Calculated properties

According to r2SCAN+rVV10 shifted to the HSE06 gap, C10H8O4 (P-1, triclinic) has a refractive index na at 589 nm of 1.56, a RI (λ = 589 nm, close to the ac-plane normal) of 1.98 and a refractive index at 589 nm at 9° to the c axis of 2.47.
According to DFT-r2SCAN, Li2Ba2Pb7(P4O13)2(P2O7)2 (P-1, triclinic) has an average electron effective mass of 2.90 mₑ.
According to DFT-r2SCAN, MnRu5Al6 (Immm, orthorhombic) has a C11 of 368 GPa, a C12 of 109 GPa, a C13 of 108 GPa, a C22 of 308 GPa, a C23 of 147 GPa and a C33 of 357 GPa.
At the r2SCAN+rVV10 level, Na2CdPdCl6 (P1, triclinic) shows an avg. Bader charge (Na) of 0.89 e, an avg. Bader charge (Cd) of 1.20 e, an avg. Bader charge (Pd) of 0.72 e and an avg. Bader charge (Cl) of -0.62 e.
At the DFT-HSE06 level, RbUBr4 (C2/c, monoclinic) shows a magnitude of the largest U magnetic moment within atomic spheres of 2.67 Bohr magnetons.
According to DFT-r2SCAN, Mg2Ir3Zn3 (Amm2) has a CIELAB lightness L* of 77, a redness (a*) of 1, a yellowness (b*) of 4 and a CIE 1976 a,b chroma of 4.
According to DFT-r2SCAN, CoRh6Pt (P4/mmm, tetragonal) has an electronic DOS at the Fermi energy of 1.06 per eV per atom.
According to DFT-r2SCAN, CaGe3Se4 (Pm) has a bulk modulus of 34.8 GPa.
According to DFT-r2SCAN, Mn6CoNi (P4/mmm) has a real relative permittivity (n² − k²) at 633 nm of 1.2 and an imaginary part of the relative permittivity at 633 nm of 37.
At the DFT-r2SCAN level, Ti2TaCu (P4/mmm, tetragonal) shows a volume-normalized absorption cross section of a small nanosphere in water (400–700 nm) of 16 μm²/μm³ and a volume-normalized absorption cross section of a small nanosphere in water (700–1350 nm) of 3.9 μm²/μm³.
According to r2SCAN+rVV10, Hg3ZrSe2Br6 (P2_1/c, monoclinic) has a ΔE_hull of 0.0 meV/atom, a crystal binding energy relative to isolated atoms of 2.80 eV per atom, a density ρ of 6.20 g/cm3 and a ΔEf with SOC of -0.925 eV per atom. Experimentally, Hg3ZrSe2Br6 (phase not stated) has a density of 6.16 g/cm³ (calculated from lattice parameters, X-ray density).
At the DFT-r2SCAN level, YCu2Al (Fm-3m) shows a formation enthalpy of -0.36 eV per atom.
At the DFT-r2SCAN level, HfCoPt2 (P4/mmm) shows an atomic volume of 15.1 Å3/atom.
According to DFT-r2SCAN, Sc2Ni (Fd-3m, cubic) has a position of the reflectivity dip of 650 nm and a reflectivity at the dip wavelength of 50 %.
According to DFT-HSE06, CaRhRuO6 (P-31c, trigonal) has a calculated band gap of 1.17 eV.
At the DFT-r2SCAN level, Ni4Ir2Pt3 (C2/m) shows a Ni 3d partial density of states at the Fermi level per eV per Ni atom of 1.13, an Ir 5d partial density of states at the Fermi level per eV per Ir atom of 0.90 and a Pt 5d partial density of states at the Fermi level per eV per Pt atom of 0.55.